NaBaB6Se [C2221] was studied in r2SCAN meta-GGA, where its calculated density equals 3.79 g/cm^3 and its atomization energy per atom equals 5.39 eV/atom.
Within r2SCAN meta-GGA, Zr₄Co₇Sn₄ [P4̄3m, No. 215] is found to have a calculated density of 8.61 g/cm^3, an E_hull (compound itself excluded from the hull) of 19 meV/atom, an atomization energy per atom of 4.98 eV/atom and a Fermi-level density of states of 0.39 per eV per atom.
Within r2SCAN meta-GGA, Ta₂NbC₃ [P6₃/mmc, No. 194] is found to have a calculated density of 12.19 g/cm^3, an E_hull (compound itself excluded from the hull) of 14 meV/atom, an atomization energy per atom of 8.20 eV/atom and a Fermi-level density of states of 0.34 per eV per atom.
η-Nb₃Ni₂Si was studied in r2SCAN meta-GGA, where its calculated density equals 8.13 g/cm^3, its atomization energy per atom equals 5.95 eV/atom and its Fermi-level density of states equals 0.717 per eV per atom.